Calculated properties

Crystal  Case  Method  Remark  Result
adsorbed CH3C(CH2)OH on Al/Co-terminated CoAl(110)  -  r2SCAN+rVV10//rev-vdW-DF2  the same calculation in rev-vdW-DF2 missed its lab check on binding energies; the slab's lower magnetic state isn't used  adsorption free energy in the harmonic approximation at 200 °C and 10 Pa -0.51 eV; adsorption free energy in the harmonic approximation at 300 °C and 10 Pa -0.21 eV; adsorption free energy in the harmonic approximation at 400 °C and 10 Pa 0.07 eV
amorphous HfF4  reaction Hf* + 4 F* + H(Me2amd)(g) → Hf vacancy + HfF3(Me2amd)(g) + HF(g) (Me2amd = N,N'-dimethylacetamidinate) at a top Hf atom (originally bonded to 6 F), 1.39 nm² cell  r2SCAN+rVV10  this method missed its lab check on which materials etch; one site of one small amorphous model  net reaction energy per atom removed 3.19 eV
monoclinic HfO2(001) on amorphous SiO2  O atom (bonded to 2 Si at 1.63 Å with an angle of 135°; 4.8 Å from the defect's centre; 4.0 Å into the amorphous SiO2 from the interface) at an O vacancy (charge 0; 3.5 Å into the amorphous SiO2 from the interface) in a stack  HSE  one small model of the interface  ground-state IAO charge of O -0.92 e
gallium interstitial in amorphous SiBCN with 8% hydrogen  total charge +3, EF halfway between the band edges, sample mean over cells with the metal at each cell's lowest-energy site  r2SCAN+rVV10 on r2SCAN geometries  not checked against measurements; the glass is a bond-switching model; the guest binds to a flaw of the glass in some cells; the glass settled further in some cells  E_sol vs. bulk Ga 2.49 eV; formation energy with μ_Ga set to the energy of an isolated Ga atom -0.54 eV